[r2SCAN+rVV10] Ir(111), with a quarter layer of O in fcc hollows (2×2), surface O atom (bonded to Ir, and to Mo of the adsorbate; 0.8 Å above the adsorbate-free surface's top heavy atom) beside intact adsorbed MoO2Cl2, coverage 0.98 per nm² (remark: a bond of the surface opens): bond length O-Ir = 2.01 Å, bond length O-Mo (to the adsorbate) = 1.81 Å